{"compound": "O vacancy near the SiO2/4H-SiC(1-100) interface", "system": "at a depth of 1.2 Å in amorphous SiO2 from interface 2, 2-fold coordinated by Si", "method": "hybrid DFT (HSE06)", "remark": "one site in one model; a metastable level; the defect moves or rebonds away from this site; this method missed its lab check", "vertical transition level for charge -1 to -2 above the VBM of 4H-SiC [eV]": 3.02, "structural relaxation energy after vertical charging, q = -1 to q = -2 [eV]": 0.62, "vertical transition level for charge -2 to -1 above the VBM of 4H-SiC [eV]": 1.74, "structural relaxation energy after vertical charging, q = -2 to q = -1 [eV]": 0.65, "offset ΔQ of the potential energy minima in the configuration coordinate diagram, -1/-2 [amu^½ Å]": 2.0}